Crystal & Symmetry & Method & Volume [Å³ per atom] \\
\hline
Yb2InBr5 & I4/mcm & r2SCAN+rVV10 & 28.3 \\